Simulation summary

- gas-phase ligand exchange Hf(N(CH3)2)3Cp + BH3 → HfH(N(CH3)2)2Cp + BH2N(CH3)2: ωB97X-D3(BJ) r(Hf–H) for the bond formed in the first product 1.88 angstrom, Mayer bond order between the newly bonded Hf and H atoms in the first product 0.98, Hirshfeld charge of Hf in the first product 0.54 e, interatomic distance R(B-N) of the newly created bond in the second product 1.39 angstrom, Mayer bond order (MBO) of the newly formed B–N bond in the second product 1.45, Hirshfeld charge on B in the second product 0.10 e